A neutral Sn vacancy in a sheet of MnSnS4 (36-atom cell, from the pure elements) was studied in PET-OMat-S (machine-learned potential), where its formation enthalpy equals 2.60 eV. Within HSE, the point defect Pb_Si in wurtzite SiC (4.17% Pb) is found to have a calculated width of the largest electronic gap close to E_F of 3.187 eV and a calculated electronic gap between occupied and empty levels of 3.187 eV. When undoped SiC (2H, P63mc) is measured, the band gap is 3.2 eV. A (11-20) slab of magnesium cadmium zinc selenide (MgCdZnSe3) (P3m1, trigonal) (8.3 Å film) was studied in r²SCAN, where its surface energy equals 0.40 J/m2. Within MACE-MPA-0+D3(BJ) (machine-learned potential), the point defect Pb_Ga in indium gallium selenide (In2GaSe3) (C2/m, monoclinic) (1 in 6) is found to have a substitution energy E_sub of 0.49 eV.